Computed values

compound	symmetry	theory	result	experiment
Au6GaSi	P-1	r²SCAN	Si 3p orbital occupancy per atom 2.8; barycentre of the filled part of the Si 3p band referenced to the Fermi energy -4.73 eV	-
monoclinic Cu2As2Se5	#12	r2SCAN+rVV10	free-carrier plasma energy without interband screening 1.98 eV; smallest principal Drude plasma energy ħω_p 0.95 eV; lowest bulk plasmon energy 18.46 eV; fraction of incident sunlight absorbed by an opaque specimen 64 %; visible transmittance T_vis at a film thickness of 10 nm 51 %; width of the hyperbolic region 0.40 eV	-
Ca2TiTaN4	P2/m	r²SCAN	mean Bader basin volume V_Bader of Ca 11.1 Å^3; mean Bader basin volume V_Bader of Ti 8.0 Å^3; mean Bader basin volume V_Bader of Ta 10.3 Å^3; mean Bader basin volume V_Bader of N 13.4 Å^3	-
tetragonal K2MgB4N4H20	#88	r²SCAN	size of the Mg NMR quadrupolar coupling C_Q 3.36 MHz; highest ν_NQR(Mg) 1.01 MHz; electric field gradient (EFG) V_zz at boron nuclei 0.71 ×10²¹ V/m²; asymmetry parameter of the electric field gradient at B 0.16; size of the B NMR quadrupolar coupling C_Q 0.701 MHz; highest ν_NQR(B) 0.352 MHz	-
monoclinic PdP4	#14	r²SCAN	unscreened plasma frequency 3.68 eV; Fermi velocity v_F (rms) 4.27 ×10⁵ m/s; interconnect figure of merit ρλ 16.8 ×10⁻¹⁶ Ω m²; minimum unscreened plasma frequency 2.90 eV; highest plasma frequency ω_p in any direction 4.16 eV; ρ × λ (best axis) 14.0 ×10⁻¹⁶ Ω m²	-
monoclinic La2O2(SO4)	#15	r²SCAN	B/G ratio 2.69; speed of longitudinal sound waves 5.53 km s⁻¹; speed of sound (transverse waves) 2.76 km s⁻¹; mean sound velocity v_m 3.09 km s⁻¹; T_Debye 384 K; κ_L,min 1.1 W/(m·K)	Debye temperature = 360 K (powder, calorimetric, common value for Y, La, Eu compounds, ±50 K)
monoclinic La6PdCl11	#12	r2SCAN+rVV10	first-neighbor distance r(La–Pd) 2.67 Å; first-neighbor distance r(La–Cl) 2.86 Å	-
triclinic NiCrV4O12	#1	r2SCAN+U	effective mass of electrons at an angle of 7° to the crystallographic b axis 4.2 m_0; electron effective mass m* along a direction tilted 16° from the reciprocal axis a* 10 m_0; m_e* (⊥ ab) 48 m_0	-